Relaxed structures from a DFT study of the aqueous cleavage of the Sc-O bond of Sc(OH)2(H2O)-OSi(OH)3 (a cluster model of a silicate of Sc) by water; 3 further explicit waters, hydrolysis

They can include metastable forms and fragments. Learned potentials proposed many of the starting structures.

The reactants' complex (15 H, 11 O, 1 Sc and 1 Si atoms, singlet), relaxed in B3LYP-D4 in a continuum of water:
28
pbc="F F F"
O 1.808 -2.283 2.028
Si 2.064 -1.004 1.029
O 3.506 -0.423 1.596
O 2.293 -1.492 -0.533
O 0.855 0.054 1.07
Sc -0.746 0.416 -0.069
O 0.126 -0.442 -1.72
O -1.882 -1.086 0.609
O -0.039 2.416 -0.842
O 1.506 1.518 -2.845
O -1.551 1.867 1.487
O -2.57 1.048 -1.287
O -0.804 -3.017 2.056
H 0.865 -2.589 2.079
H 3.954 0.24 1.052
H 1.534 -1.199 -1.111
H -0.405 -0.993 -2.313
H -2.811 -1.217 0.375
H 0.626 2.288 -1.571
H 0.36 3.028 -0.204
H 1.054 0.682 -2.526
H 2.444 1.4 -2.629
H -2.003 1.473 2.25
H -2.126 2.59 1.188
H -2.438 1.632 -2.05
H -3.171 0.349 -1.59
H -1.261 -2.293 1.526
H -1.187 -2.963 2.944

The products' complex (15 H, 11 O, 1 Sc and 1 Si atoms, singlet), relaxed in B3LYP-D4 in a continuum of water:
28
pbc="F F F"
O 2.404 2.285 3.432
Si 1.609 1.366 2.329
O 2.697 0.698 1.304
O 0.761 0.203 3.11
O 0.619 2.417 1.561
Sc -0.457 -0.832 -0.466
O -0.34 -1.49 1.431
O 1.497 -0.442 -0.726
O -1.035 1.077 0.002
O -0.172 -2.924 -1.292
O -2.623 -1.497 -0.608
O -0.866 -0.394 -2.653
O -0.9 2.289 -2.385
H 3.09 1.864 3.97
H 2.297 0.242 0.494
H 0.332 -0.492 2.516
H -0.096 -2.406 1.622
H 1.806 -0.08 -1.568
H -0.049 1.972 0.952
H -1.931 1.186 0.353
H -0.874 -3.579 -1.144
H 0.661 -3.379 -1.09
H -3.166 -1.459 0.195
H -3.173 -1.131 -1.319
H -0.281 -0.793 -3.315
H -0.828 0.589 -2.793
H -0.043 2.733 -2.477
H -0.937 1.98 -1.435
